Calculated properties

CCSD(T)//ωB97X-D3(BJ) gives the gas-phase dissociative ionization e⁻ + SnMe2F2 → SnMeF2⁺ + CH3 + 2 e⁻ (remark: not checked against measurements) a thermochemical onset at 0 K of 11.34 eV.
optB88-vdW//rev-vdW-DF2 gives the reaction Ru(CH3C(O)CHC(CH2)O)(acac)(CO)2* → Ru(acac)(CO)2* + CH3C(O)CHC(CH2)O* on Ru(0001) precovered with 15.7 Si per nm² (1.59 nm² cell, acac: acetylacetonate) (remark: this method puts whole depositions too far uphill; an adsorbed state may be short-lived; the search may have missed a lower arrangement of the layer) a ΔE of reaction with adsorbates at infinite separation of -1.80 eV.
r2SCAN predicts that an O vacancy (charge +2) in amorphous oxide of Ga and Zn in the atomic ratio 1:5 (remark: not checked against measurements; a learned potential made the glass; without the cell's charged background, about 0.2 eV higher per unit of positive charge; with the core hole its sign may differ; some sites include a lasting rearrangement of the glass) has an initial-state O 1s core-electron binding energy shift (ΔCEBE) from the same atoms in the defect-free host, averaged over O within 4 Å of the defect, mean of 8 sites sampled of 0.28 eV, an initial-state O 1s ⟨EB(with defect) − EB(without defect)⟩ over the same O atoms within 4 Å of the defect (minimum of 8 sites) of 0.06 eV and a highest of 8 per-site averages of the initial-state O 1s XPS binding energy shift for oxygen within 4 Å of the defect, with respect to the same atoms in its absence of 0.39 eV.
transition-state theory on r²SCAN+rVV10 gives the reaction B-C + NH3 → B-NH2 + H-C of one molecule with one B-C bond in amorphous SiBCN with 8% H (modelled as Si28B24N54C8H10) (at one 1.57 Å bond picked as typical, with the attacked B bonded to 2 N and 1 C, and the leaving C to 2 B and 2 Si at angles of 108°, 113° and 114° to the bond) (remark: not checked against measurements; the glass is a bond-switching model; no tunnelling or back reaction) a common logarithm of the preexponential factor A in s⁻¹ (T = 25 °C, zero-point contribution included) of 14.5, a common logarithm of the preexponential factor A in s⁻¹ (T = 400 °C, zero-point contribution included) of 13.8 and a common logarithm of the preexponential factor A in s⁻¹ (T = 900 °C, zero-point contribution included) of 13.6.
optB88-vdW//rev-vdW-DF2 gives Ni(dmap) adsorbed on Si-terminated NiSi2(111) (dmap: 1-dimethylamino-2-propoxide) (remark: the same calculation in rev-vdW-DF2 missed its lab check) a formation energy referenced to solid Ni and gas-phase CH4, H2O, NH3 and H2 of 2.05 eV.
HSE06 predicts that a H interstitial (H_i) in rhombohedral LaAlO3 (No. 167) (in its lowest form at each charge) (remark: not checked against measurements) has a (+/−) CTL above the VBM of 4.31 eV.
r²SCAN ΔSCF on r²SCAN+rVV10 geometries gives an O atom (bonded to C and Hf; accepting an H bond from N; one of 3 alike) of intact adsorbed Hf(OMe)4 on amorphous Si3N4 with 4.3 NH2 and 4.3 NH per nm² (coverage 0.86 per nm²) (remark: not checked against measurements; one small patch, and a learned potential made the glass; the surface is metastable, as it has a lower form) an O 1s core-level shift with respect to O bound to C and Hf in gaseous hafnium tetramethoxide of -1.40 eV, an initial-state part of the O 1s shift (relative to O bonded to C and Hf in gaseous Hf(OMe)4) of -0.34 eV and a final-state (screening) part of the O 1s shift (relative to O bonded to C and Hf in gaseous Hf(OMe)4) of -1.06 eV.
r²SCAN+rVV10 predicts that wurtzite-type AlN ((0001) film at -3% biaxial strain, single domain) (remark: not checked against measurements) has an elastic stiffness C11 of 469 GPa, an elastic stiffness C12 of 189 GPa, an elastic stiffness C13 of 112 GPa, an elastic stiffness C33 of 475 GPa and an elastic stiffness C44 of 109 GPa.
r²SCAN ΔSCF predicts that an As substitutional on Hf (AsHf) in monoclinic HfO2 (charge +1, atom: O with 3 Hf at 2.04 to 2.09 Å, 2.9 Å from the defect) (remark: such values missed their lab check) has an O 1s binding energy shift with respect to the corresponding site in the pristine bulk of -0.56 eV, an O 1s BE shift referenced to the mean over O sites in the pristine host of -0.32 eV, an O 1s initial-state CLS vs. the equivalent site in defect-free bulk of -0.62 eV and a final-state contribution to the O 1s core-level shift relative to the same site in the perfect crystal of 0.06 eV.
PBE0-D3(BJ)//ωB97X-D3(BJ) gives the gas-phase dissociative electron attachment e⁻ + HfH2Cl2 → HfH2Cl + Cl⁻ (remark: not checked against measurements) a thermochemical onset at 0 K of 1.95 eV.
ωB97M-V//ωB97X-D3(BJ) gives gaseous ZnEt(NiPr2) (name: (diisopropylamido)(ethyl)zinc) (remark: the ion is at best metastable) a Zn(4s) character of the attached electron's orbital at the anion's equilibrium geometry of 34 %, a C(2p) character of the attached electron's orbital at the anion's equilibrium geometry of 10 %, a C(2s) character of the attached electron's orbital at the anion's equilibrium geometry of 6 %, a N(2p) character of the attached electron's orbital at the anion's equilibrium geometry of 5 %, a portion of the geometry-optimised anion's extra-electron orbital falling outside the shells occupied in the free atoms of 40 % and an RMS radius of the excess-electron orbital in the relaxed anion of 2.6 angstrom.
HISS gives interstitial Rh in wurtzite GaN (P63mc) (net spin 0 μB at charge +3 and 1 μB at charge +2) (remark: such barriers missed their lab check, and real ones can be far lower) a non-radiative electron-capture barrier by Marcus theory, starting from charge state +3 of 1.09 eV, a classical thermal barrier for hole capture from the 1D configuration-coordinate model, starting charge state +2 of 0.03 eV and a Marcus barrier for hole capture in charge state +2 of 0.02 eV.